DFT results

crystal & space group & system & method & density of electronic states g(E) within roughly 0.4 eV on either side of the Fermi level [states/eV per atom] \\
\hline
intermetallic Ti$_2$WAl & No. 225 & Zr atom occupying a Ti lattice site, 1 in 16 & r²SCAN+SOC & 0.606 \\
intermetallic Mg$_2$Ta$_2$Ir$_3$ & No. 166 & neutral Ir monovacancy (14-fold site), 28-atom cell & TASK & 0.399 \\